First-principles data

niobium gallium carbide MAX phase, (11-20)-oriented surface, t<sub>film</sub> = 7.8 Å
functional: optPBE-vdW
DOS near E<sub>F</sub> (about ±0.2 eV): 0.663 states/eV per atom

CaV2O5 (P21/m), Sc substituting for Ca, 1 in 4
functional: r2SCAN meta-GGA
remark: doubtful
total magnetic moment per cell: 0.010 Bohr magnetons
largest on-site spin moment: 0.965 Bohr magnetons

hafnium oxide (P4<sub>2</sub>/nmc, no. 137), Fe substitutional on Hf, on 1 of 16 sublattice sites
functional: r2SCAN+rVV10
energy of substitution: 8.2 eV

Pd2In3 (P-3m1), (11-20) surface, 9.1 Å film
functional: WC
work function: 4.4 eV

Hf<sub>2</sub>VN<sub>3</sub> (P-3m1, no. 164), Ta substitutional on vanadium, on 1 of 4 sublattice sites
functional: HSE06 hybrid DFT
remark: doubtful
energy of substitution: -0.2 eV

chalcopyrite silver indium sulfide, Cd substitutional on In, on 1 of 8 sublattice sites
functional: r2SCAN meta-GGA
energy of substitution: 1.1 eV

K<sub>2</sub>Ni<sub>3</sub>S<sub>4</sub> (Fddd, no. 70), (0 1 0)-oriented surface, t<sub>film</sub> = 9.9 Å
functional: EV93
work function: 3.7 eV

In<sub>3</sub>Al<sub>2</sub>N<sub>5</sub> (I-4m2, no. 119), neutral vacant Al site, 50-atom supercell, elemental reference states
functional: r2SCAN meta-GGA
defect formation enthalpy ΔH<sub>f</sub>: 8.9 eV

NiAu4Zn3 (P4/mmm), (110) surface, 11.1 Å film
functional: DFT (PBEsol)
surface energy γ: 1.1 J/m^2

Pt2Pd3Zn2 (C2/m), (100) surface, 8.7 Å film
functional: mBEEF
work function: 4.8 eV

Sc<sub>8</sub>C<sub>3</sub>O (R-3m, no. 166), In substitutional on Sc (next to 3 C), on 1 of 16 sublattice sites
functional: r2SCAN meta-GGA
lattice parameter a: 6.584 angstrom
unit cell dimension c: 16.16 angstrom
⟨d<sub>NN</sub>⟩ (dopant site, 3-fold coordination): 2.454 angstrom
lattice volume change on a per-atom basis: -0.720 %

Sc<sub>2</sub>N (R-3m, no. 166), neutral vacant N site (site 1 of 2), N-rich case, periodic cell with 24 atoms
functional: r2SCAN meta-GGA
defect formation enthalpy ΔH<sub>f</sub>: 5.0 eV

Hf<sub>2</sub>V<sub>3</sub>Rh (R-3m, no. 166), neutral antisite vanadium on the Rh sublattice, 24-atom supercell, elemental reference states
functional: MS0
remark: doubtful: it includes the strain energy of another functional's geometry
defect formation enthalpy ΔH<sub>f</sub>: 2.1 eV

Sc<sub>3</sub>HfC<sub>2</sub>S<sub>2</sub> (P3m1, no. 156), (11-20)-oriented surface, t<sub>film</sub> = 8.5 Å
functional: HSE06 hybrid DFT
remark: doubtful: it includes the strain energy of another functional's geometry
surface energy γ: 2.0 J/m^2

Pd<sub>3</sub>Zn<sub>2</sub>Al<sub>2</sub> (R-3m, no. 166), (0001)-oriented surface, t<sub>film</sub> = 13.6 Å
functional: DFT-LDA
DOS near E<sub>F</sub> (about ±0.2 eV): 0.345 states/eV per atom

BaZnCl4 (Pbcn), neutral Ba vacancy, 24-atom cell
functional: DFT (PBEsol)
total magnetic moment per cell: 1.973 Bohr magnetons
largest on-site spin moment: 0.219 Bohr magnetons

LaPdGa (P-6m2, no. 187)
functional: MACE-MPA-0 (machine-learned potential)
incompressibility: 66 GPa

YGaI<sub>4</sub> (C2/m, no. 12), 2D sheet, 1 ML
functional: r2SCAN+rVV10
ionization potential: 5.5 eV

RuRh<sub>4</sub>Al<sub>5</sub> (P4/mmm, no. 123), (1 1 0)-oriented surface, t<sub>film</sub> = 8.4 Å
functional: DFT (PBEsol)
DOS near E<sub>F</sub> (about ±0.2 eV): 0.545 states/eV per atom

strontium monofluorophosphate (P2<sub>1</sub>/c, no. 14)
functional: r2SCAN+D3(BJ)-ATM
computed band-gap energy: 6.4 eV

Y<sub>2</sub>NbIr<sub>4</sub>Si<sub>3</sub> (P-4m2, no. 115), Ga substitutional on Si (5-fold site), on 1 of 12 sublattice sites
functional: r2SCAN meta-GGA
DOS near E<sub>F</sub> (about ±0.4 eV): 0.544 states/eV per atom

Ga<sub>4</sub>P<sub>3</sub>As (P222<sub>1</sub>, no. 17), neutral vacant Ga site (next to 1 As and 3 P), 32-atom supercell, elemental reference states
functional: MS2
remark: doubtful: it includes the strain energy of another functional's geometry
defect formation enthalpy ΔH<sub>f</sub>: 4.1 eV

Sc3P2 (Pnma), (010) surface, 7.5 Å film
functional: r2SCAN+D3(BJ)-ATM
surface energy γ: 1.9 J/m^2

Sr<sub>2</sub>Au<sub>4</sub>ZnAl<sub>3</sub> (P-4m2, no. 115)
functional: r2SCAN meta-GGA
ΔE<sub>f</sub>: -0.7 eV/atom